Simulation summary

harmonic transition-state theory on r2SCAN+rVV10//rev-vdW-DF2 predicts that the dissociation of adsorbed MoO₂Cl₂ into adsorbed MoO₂Cl and Cl on Si-precovered Mo(110) (10.7 Si atoms per nm²) (1.12 nm² cell) (remark: the same calculation in rev-vdW-DF2 missed its lab check on clean surfaces' barriers; an adsorbed state may be short-lived; may be too fast, as any rise to the separated fragments isn't counted) has a base-10 logarithm of the forward reaction rate constant in s⁻¹ at 200 °C of 9.3, a base-10 logarithm of the forward reaction rate constant in s⁻¹ at 300 °C of 9.9 and a base-10 logarithm of the forward reaction rate constant in s⁻¹ at 400 °C of 10.3.
harmonic transition-state theory on optB88-vdW//rev-vdW-DF2 predicts that the reaction SiCl2I* → SiCl2* + I* on Si/Ti-terminated C54-TiSi2(131) (axes a < b < c) (remark: the same calculation in rev-vdW-DF2 missed its lab check on barriers) has a base-10 logarithm of the forward reaction rate constant in s⁻¹ at 200 °C of 7.7, a base-10 logarithm of the forward reaction rate constant in s⁻¹ at 300 °C of 8.5, a base-10 logarithm of the forward reaction rate constant in s⁻¹ at 400 °C of 9.1 and a log10 of the reverse rate constant in s⁻¹ at 300 °C, per site at unit coverages of 0.5.
harmonic transition-state theory on optB88-vdW//rev-vdW-DF2 predicts that SiClN(CH₃)₂(ads) → SiN(CH₃)₂(ads) + Cl(ads) on NiSi(111) with mixed Ni/Si termination (remark: the same calculation in rev-vdW-DF2 missed its lab check on barriers; the surface itself rearranges) has a base-10 logarithm of the forward reaction rate constant in s⁻¹ at 200 °C of 5.3, a base-10 logarithm of the forward reaction rate constant in s⁻¹ at 300 °C of 6.6 and a base-10 logarithm of the forward reaction rate constant in s⁻¹ at 400 °C of 7.6.
harmonic transition-state theory on rev-vdW-DF2 gives the BF(a) → B(a) + F(a) dissociation step on the Rh(111) facet (remark: this method missed its lab check on barriers) a base-10 logarithm of the forward reaction rate constant in s⁻¹ at 200 °C of -14.3, a base-10 logarithm of the forward reaction rate constant in s⁻¹ at 300 °C of -9.6, a base-10 logarithm of the forward reaction rate constant in s⁻¹ at 400 °C of -6.2 and a log10 of the reverse rate constant in s⁻¹ at 300 °C, per site at unit coverages of 7.9.
harmonic transition-state theory on r2SCAN+rVV10//rev-vdW-DF2 gives NH₃* → NH₂* + H* on EtCp-precovered Ru(0001) (1.9 EtCp/nm²) (1.59 nm² cell) (remark: the same calculation in rev-vdW-DF2 missed its lab check on clean surfaces' barriers) a base-10 logarithm of the forward reaction rate constant in s⁻¹ at 200 °C of 2.8, a base-10 logarithm of the forward reaction rate constant in s⁻¹ at 300 °C of 4.6, a base-10 logarithm of the forward reaction rate constant in s⁻¹ at 400 °C of 5.9, a log10 of the reverse rate constant in s⁻¹ at 300 °C, per site at unit coverages of 0.7 and a base-10 logarithm of the reaction probability per incident gas molecule at 300 °C, if not blocked by the layer of -3.9.
harmonic transition-state theory on r2SCAN+rVV10//rev-vdW-DF2 gives the reaction HCO* → CH* + O* on Co/Si-terminated CoSi(100) precovered with 13.7 Si per nm² (1.17 nm² cell) (remark: the same calculation in rev-vdW-DF2 missed its lab check on clean surfaces' barriers; the surface itself rearranges; the barrier may be far too high, as the path may not begin at the reactant's lowest pose; the slab's lower magnetic state isn't used) a base-10 logarithm of the forward reaction rate constant in s⁻¹ at 200 °C of -0.6, a base-10 logarithm of the forward reaction rate constant in s⁻¹ at 300 °C of 1.9 and a base-10 logarithm of the forward reaction rate constant in s⁻¹ at 400 °C of 3.6.
harmonic transition-state theory on optB88-vdW//rev-vdW-DF2 predicts that the splitting of AlH(CH₃)₂F* into AlH(CH₃)F* and CH₃* on the Al₃Ti(110) surface with aluminum as the outermost layer (remark: the same calculation in rev-vdW-DF2 missed its lab check on barriers) has a base-10 logarithm of the forward reaction rate constant in s⁻¹ at 200 °C of 7.3, a base-10 logarithm of the forward reaction rate constant in s⁻¹ at 300 °C of 8.0, a base-10 logarithm of the forward reaction rate constant in s⁻¹ at 400 °C of 8.4 and a log10 of the reverse rate constant in s⁻¹ at 300 °C, per site at unit coverages of 8.4.
harmonic transition-state theory on rev-vdW-DF2 gives Rh(PF₃)₂* → Rh(PF₃)* + PF₃* on Al/Rh-terminated RhAl(110) (remark: this method missed its lab check on barriers; an earlier saddle may be higher) a base-10 logarithm of the forward reaction rate constant in s⁻¹ at 200 °C of 6.0, a base-10 logarithm of the forward reaction rate constant in s⁻¹ at 300 °C of 7.1, a base-10 logarithm of the forward reaction rate constant in s⁻¹ at 400 °C of 7.9 and a log10 of the reverse rate constant in s⁻¹ at 300 °C, per site at unit coverages of 7.4.
harmonic transition-state theory on r2SCAN+rVV10//rev-vdW-DF2 gives the reaction IrF6* + AlH2* → IrF5* + AlH2F* on Ir(111) (remark: the same calculation in rev-vdW-DF2 missed its lab check on barriers; a bond is so stretched that an adsorbate may be little more than its pieces; a lower path, on which other bonds change too, may exist) a log10 of the forward rate constant in s⁻¹ at 200 °C, per site at unit coverages of 11.1, a log10 of the forward rate constant in s⁻¹ at 300 °C, per site at unit coverages of 11.3, a log10 of the forward rate constant in s⁻¹ at 400 °C, per site at unit coverages of 11.4 and a log10 of the reverse rate constant in s⁻¹ at 300 °C, per site at unit coverages of -18.7.
harmonic transition-state theory on optB88-vdW//rev-vdW-DF2 predicts that N(CH₃)₂(ads) → CH₃NCH₂(ads) + H(ads) on Al₃Sc(111) with mixed Al/Sc termination (remark: the same calculation in rev-vdW-DF2 missed its lab check on barriers) has a base-10 logarithm of the forward reaction rate constant in s⁻¹ at 200 °C of 5.7, a base-10 logarithm of the forward reaction rate constant in s⁻¹ at 300 °C of 7.0, a base-10 logarithm of the forward reaction rate constant in s⁻¹ at 400 °C of 7.9 and a log10 of the reverse rate constant in s⁻¹ at 300 °C, per site at unit coverages of 2.2.
harmonic transition-state theory on rev-vdW-DF2 gives N₂O* → NO* + N* on Cu(111) (remark: this method missed its lab check on barriers) a base-10 logarithm of the forward reaction rate constant in s⁻¹ at 200 °C of -3.2, a base-10 logarithm of the forward reaction rate constant in s⁻¹ at 300 °C of -0.8, a base-10 logarithm of the forward reaction rate constant in s⁻¹ at 400 °C of 0.9, a log10 of the reverse rate constant in s⁻¹ at 300 °C, per site at unit coverages of 8.6 and a reactive sticking coefficient at 300 °C (log10) of -13.7.
harmonic transition-state theory on optB88-vdW//rev-vdW-DF2 predicts that the dissociation step Al(CH₃CH(CH₂)CH₃)F₂_ads → Al(CH₃CH(CH₂)CH₃)F_ads + F_ads at the Al-terminated (100) facet of RuAl (remark: the same calculation in rev-vdW-DF2 missed its lab check on barriers) has a base-10 logarithm of the forward reaction rate constant in s⁻¹ at 200 °C of 2.2, a base-10 logarithm of the forward reaction rate constant in s⁻¹ at 300 °C of 4.1, a base-10 logarithm of the forward reaction rate constant in s⁻¹ at 400 °C of 5.4, a log10 of the reverse rate constant in s⁻¹ at 300 °C, per site at unit coverages of 10.5 and a reactive sticking coefficient at 300 °C (log10) of 0.0.
harmonic transition-state theory on optB88-vdW//rev-vdW-DF2 predicts that the reaction Ti(CH3CH(CH2)CH3)(CH3)Cl2* + H* → Ti(CH3)Cl2* + CH3CH(CH3)CH3* on Al-terminated γ-TiAl(110) (remark: the same calculation in rev-vdW-DF2 missed its lab check on barriers; a much lower path may exist) has a log10 of the forward rate constant in s⁻¹ at 200 °C, per site at unit coverages of -0.5, a log10 of the forward rate constant in s⁻¹ at 300 °C, per site at unit coverages of 2.0, a log10 of the forward rate constant in s⁻¹ at 400 °C, per site at unit coverages of 3.8 and a log10 of the reverse rate constant in s⁻¹ at 300 °C, per site at unit coverages of 0.9.
harmonic transition-state theory on optB88-vdW//rev-vdW-DF2 predicts that CH₃CH* -> CH₂CH* + H* on δ-Ni₂Si(100) with Ni termination, in the b < a < c setting (remark: the same calculation in rev-vdW-DF2 missed its lab check on barriers) has a base-10 logarithm of the forward reaction rate constant in s⁻¹ at 200 °C of 9.1, a base-10 logarithm of the forward reaction rate constant in s⁻¹ at 300 °C of 9.7, a base-10 logarithm of the forward reaction rate constant in s⁻¹ at 400 °C of 10.1 and a log10 of the reverse rate constant in s⁻¹ at 300 °C, per site at unit coverages of 9.5.
harmonic transition-state theory on optB88-vdW//rev-vdW-DF2 gives the Langmuir–Hinshelwood reaction between MoO(NH)Cl₄* and H* giving MoO(NH)Cl₃* and HCl* on Mo/N-terminated beta-Mo₂N(001) (remark: the same calculation in rev-vdW-DF2 missed its lab check on barriers; a much lower path may exist; only an estimate, as no saddle converged; further bonds break past the saddle) a log10 of the forward rate constant in s⁻¹ at 200 °C, per site at unit coverages of -12.3, a log10 of the forward rate constant in s⁻¹ at 300 °C, per site at unit coverages of -7.8, a log10 of the forward rate constant in s⁻¹ at 400 °C, per site at unit coverages of -4.6 and a log10 of the reverse rate constant in s⁻¹ at 300 °C, per site at unit coverages of -13.2.
harmonic transition-state theory on r2SCAN+rVV10//rev-vdW-DF2 predicts that the reaction of adsorbed CH₃CH₂OH with adsorbed N(CH₃)₂ to form adsorbed HN(CH₃)₂ and CH₃CH₂O on W(110) (remark: the same calculation in rev-vdW-DF2 missed its lab check on barriers) has a log10 of the forward rate constant in s⁻¹ at 200 °C, per site at unit coverages of 7.4, a log10 of the forward rate constant in s⁻¹ at 300 °C, per site at unit coverages of 8.3, a log10 of the forward rate constant in s⁻¹ at 400 °C, per site at unit coverages of 9.0 and a log10 of the reverse rate constant in s⁻¹ at 300 °C, per site at unit coverages of 1.9.
harmonic transition-state theory on optB88-vdW//rev-vdW-DF2 gives the reaction NbCp(CO)* → Nb(CO)* + (Cp)* on Si-terminated NbSi2(10-12) (remark: the same calculation in rev-vdW-DF2 missed its lab check on barriers; the surface itself rearranges; the barrier may be too low, as DFT didn't follow the whole path) a base-10 logarithm of the forward reaction rate constant in s⁻¹ at 200 °C of -17.1, a base-10 logarithm of the forward reaction rate constant in s⁻¹ at 300 °C of -11.8, a base-10 logarithm of the forward reaction rate constant in s⁻¹ at 400 °C of -8.0 and a log10 of the reverse rate constant in s⁻¹ at 300 °C, per site at unit coverages of 0.9.
harmonic transition-state theory on rev-vdW-DF2 predicts that CHCHCHCHCHC* → CHCHCH* + CHCHC* on Si-terminated tetragonal MoSi₂(112) (remark: this method missed its lab check on barriers) has a base-10 logarithm of the forward reaction rate constant in s⁻¹ at 200 °C of -2.0, a base-10 logarithm of the forward reaction rate constant in s⁻¹ at 300 °C of 0.6, a base-10 logarithm of the forward reaction rate constant in s⁻¹ at 400 °C of 2.4 and a log10 of the reverse rate constant in s⁻¹ at 300 °C, per site at unit coverages of -0.3.